Computed values

HSE06 gives BHf3In (No. 221) an atomic volume of 19.4 Å³/atom.